Computed values

| Compound | Space group | Theory | Remark | Result |
|---|---|---|---|---|
| lithium boron nitride | #136 | r2SCAN | - | electronic permittivity by r2SCAN 3.64 |
| Mn7CuSi13 | #9 | r2SCAN | without LO-TO splitting | highest zone-center phonon 569 cm⁻¹ |